DFT results

Calculations on GeSc2Se2Te2 (space group I-4m2) (-3.6% biaxial strain in the (001) plane) with TASK yield a hole effective mass m<sub>h</sub>* harmonically averaged over directions of 0.134 m_e.
With DFT (r2SCAN), we obtain for Hf1 O6 Pb2 Ti1 (space group Amm2, no. 38) a hole effective mass m<sub>h</sub>* harmonically averaged over directions of 0.563 m_e.